Computed values

compound	symmetry	theory	computed energy gap [eV]
CoAlGe	P4/nmm, no. 129	LDA	0.00